{"formula": "FeSi-type manganese monosilicide", "case": "(210) surface", "xc": "r²SCAN", "E_vac − E_F [eV]": 4.42}
{"formula": "triclinic ordered Nb3Sn0.25Ge0.75", "sg": "P-1, #2", "case": "(1-10) surface", "xc": "r²SCAN", "E_vac − E_F [eV]": 3.83}
{"formula": "rhombohedral Ca3La6BiP2S6", "sg": "R-3, #148", "case": "(2-1-16) surface", "xc": "r²SCAN", "E_vac − E_F [eV]": 2.55}
{"formula": "cubic ErHg", "sg": "Pm-3m, #221", "case": "(111) surface", "xc": "r²SCAN", "E_vac − E_F [eV]": 3.52}